According to r2SCAN meta-GGA, tetragonal B2 Co2 Zr1 (No. 139) has a quadrupole coupling size (Co) of 8.13 MHz, a highest NQR line (Co) of 1.74 MHz, a field gradient Vzz (B) of 0.41 ×10²¹ V/m², a field gradient's asymmetry (B) of 0.00, a quadrupole coupling size (B) of 0.405 MHz and a highest NQR line (B) of 0.202 MHz.

According to r2SCAN+U, BaSrCu2O4 (Amm2) has a quadrupole coupling size (Sr) of 26.7 MHz and a highest NQR line (Sr) of 4.35 MHz.

At the r2SCAN+rVV10 level, CaInBi4 (Cmcm) shows a quadrupole coupling size (In) of 197 MHz and a highest NQR line (In) of 32.2 MHz.

At the r2SCAN meta-GGA level, tetragonal B1 Ga2 La1 Ru2 (No. 123) shows a quadrupole coupling size (Ru) of 79.5 MHz, a highest NQR line (Ru) of 23.8 MHz, a field gradient Vzz (Ga) of -0.22 ×10²¹ V/m², a field gradient's asymmetry (Ga) of 0.00, a quadrupole coupling size (Ga) of 0.892 MHz and a highest NQR line (Ga) of 0.446 MHz.

At the r2SCAN+U level, monoclinic Co1 Cu1 F6 Mg1 (No. 15) shows a quadrupole coupling size (Mg) of 7.18 MHz, a highest NQR line (Mg) of 2.09 MHz, a field gradient Vzz (Co) of 9.58 ×10²¹ V/m², a field gradient's asymmetry (Co) of 0.33, a quadrupole coupling size (Co) of 97.3 MHz and a highest NQR line (Co) of 20.6 MHz.

At the r2SCAN meta-GGA level, orthorhombic Al5 Ca1 Pd2 (No. 71) shows a quadrupole coupling size (Pd) of 30.6 MHz and a highest NQR line (Pd) of 8.85 MHz.

At the r2SCAN+rVV10 level, orthorhombic Cs1 Sb1 Te3 Zn1 (No. 63) shows a quadrupole coupling size (Zn) of 7.09 MHz, a highest NQR line (Zn) of 2.09 MHz, a field gradient Vzz (Sb) of 2.56 ×10²¹ V/m², a field gradient's asymmetry (Sb) of 0.16, a quadrupole coupling size (Sb) of 33.6 MHz and a highest NQR line (Sb) of 10.0 MHz.

According to r2SCAN meta-GGA, orthorhombic B1 Be1 Mo1 W1 (No. 38) has a quadrupole coupling size (B) of 0.087 MHz and a highest NQR line (B) of 0.046 MHz.